DFT (r2SCAN) predicts that Zr₃Co₂Pd (space group P4/mmm) has a log moment slope with log volume of 1.48 and a hydrostatic bulk modulus of 135 GPa.
DFT (r2SCAN) gives Ti₉Zn₂Al (space group P4/mmm) a log moment slope with log volume of 7.31 and a hydrostatic bulk modulus of 108 GPa.
r2SCAN+rVV10 predicts that BaSrPdGa (space group R3m) has a log moment slope with log volume of -3.93 and a hydrostatic bulk modulus of 17.2 GPa.
DFT (r2SCAN) predicts that SrVCoAs₂ (space group I4̄m2) has a log moment slope with log volume of 1.33 and a hydrostatic bulk modulus of 65.7 GPa.
DFT (r2SCAN) predicts that NiMn₅S₈ (space group F4̄3m) has a log moment slope with log volume of 0.71 and a hydrostatic bulk modulus of 74.2 GPa.
DFT (r2SCAN) gives Sm-type gadolinium a log moment slope with log volume of 0.06 and a hydrostatic bulk modulus of 38.0 GPa. Measurements on Gd (hcp, P63/mmc) find a bulk modulus of 37 GPa (isothermal).
DFT (r2SCAN) predicts that Ca₆PS₄ (space group Cmcm) has a log moment slope with log volume of 0.10 and a hydrostatic bulk modulus of 52.4 GPa.
DFT (r2SCAN) predicts that Ca5InSi2 (space group I4/mcm) has a log moment slope with log volume of 0.20 and a hydrostatic bulk modulus of 37.8 GPa.
DFT (r2SCAN) gives Bi6ZrO12 (space group R-3) a log moment slope with log volume of 0.33 and a hydrostatic bulk modulus of 88.5 GPa.
DFT (r2SCAN) gives stage-1 EuC₆ a log moment slope with log volume of 0.27 and a hydrostatic bulk modulus of 110 GPa.
DFT (r2SCAN) gives BaCa3Ni (space group Pm-3m) a log moment slope with log volume of 0.59 and a hydrostatic bulk modulus of 22.5 GPa.
DFT (r2SCAN) predicts that Y₂MnRh₃Ge₄ (space group P4̄m2) has a log moment slope with log volume of 0.70 and a hydrostatic bulk modulus of 130 GPa.
DFT (r2SCAN) gives CoNi₃Al₄ (space group P4/mmm) a log moment slope with log volume of 3.39 and a hydrostatic bulk modulus of 176 GPa.
DFT (r2SCAN) gives W2MoMn3B4 (space group Amm2) a log moment slope with log volume of 2.01 and a hydrostatic bulk modulus of 263 GPa.
r2SCAN+rVV10 predicts that MnGaCr₂Te₆ (space group R3) has a log moment slope with log volume of 0.67 and a hydrostatic bulk modulus of 58.8 GPa.
DFT (r2SCAN) gives CrRh₅Ir₂ (space group I4/mmm) a log moment slope with log volume of 2.18 and a hydrostatic bulk modulus of 273 GPa.